[r2SCAN] ordered Si1.5Ge0.5C [Cc]: volume = 13.3 Å³ per atom